{"formula": "Hf3 Mn8 Nb1", "sg": "R3m", "case": "neutral Mn vacancy (V_{Mn}) (site 1 of 4), 36-atom cell", "xc": "r2SCAN meta-GGA", "remark": "doubtful", "DOS within ~0.4 eV of E_F [states/eV per atom]": 0.874, "spin polarization near the Fermi level [%]": -1.27, "net μ_spin per cell [Bohr magnetons]": 25.1, "largest local spin magnetic moment μ_spin [Bohr magnetons]": 2.761}
{"formula": "C3 Nb2 Zr2", "sg": "R-3m", "xc": "GGA-PBEsol", "DOS within ~0.4 eV of E_F [states/eV per atom]": 0.522}
{"formula": "Al1 C3 Ta4", "sg": "P63/mmc", "xc": "DFT-LDA", "DOS within ~0.4 eV of E_F [states/eV per atom]": 0.308}
{"formula": "Cu3 Sb1 Se4", "sg": "I-42m", "case": "Re atom occupying a Sb lattice site (Re_{Sb}), 1 in 4", "xc": "HSE06 hybrid DFT", "remark": "doubtful: the run may have ended in a false, metastable or unconverged electronic or spin state", "DOS within ~0.4 eV of E_F [states/eV per atom]": 0.147}